Calculated properties

formula	system	functional	remark	average ICOHP of the Br-Sn bonds for added Br coordinated to 1 Sn [eV]	mean bromine–tin bond order (ICOBI) for added bromine bound to 1 Sn
rutile-type SnO2(110) slab with 1.6 HBr per nm² adsorbed on its originally bare surface	A = 1.29 nm² per surface cell	r2SCAN+rVV10	from a provisional projection; sensitive to the slab's thickness	-4.71	0.70